DFT results

Calculations on a C atom (bonded to H and 2 C, and to Si of the surface) of intact adsorbed RuCp2 on p(2×2) asymmetric-dimer reconstruction of clean Si(100) (coverage 0.85 per nm²) with HSE06 ΔSCF on r²SCAN+rVV10 geometries (remark: not checked against measurements; partly dissociated, with a bond stretched by over 18%) yield a core-level C 1s binding-energy shift (relative to C bonded to H, 2 C and Ru in gaseous RuCp2) of -0.93 eV. Calculations on a C atom (in CH3; bonded to 3 H, and to Si of the surface) of reacted HfCp2Me2 (split into C11H13Hf (on O) and CH3 (on Si)) on SiO₂ (amorphous, dried, strained and exposed Si, free OH: 1.4/nm²) (coverage 0.69 per nm²) with r²SCAN ΔSCF on r²SCAN+rVV10 geometries (remark: not checked against measurements; one small patch, and a learned potential made the glass; the surface is metastable, as it has a lower form; other products may be lower) yield a core-level C 1s binding-energy shift (relative to C bonded to 3 H and Hf in gaseous HfCp2Me2) of 1.56 eV, an initial-state part of the C 1s shift (relative to C bonded to 3 H and Hf in gaseous HfCp2Me2) of 1.57 eV and a final-state (screening) part of the C 1s shift (relative to C bonded to 3 H and Hf in gaseous HfCp2Me2) of -0.01 eV.